Br2/C54-TiSi2(001), clean surface, coverage 0.64 per nm², reacted: split into 2 × Br (on Ti), 1 Br-Br bond opened by optB88-vdW (remark: the thin slab distorts; the surface is metastable, as it has a lower form) → shortest bond from adsorbate Br to surface Ti 2.43 Å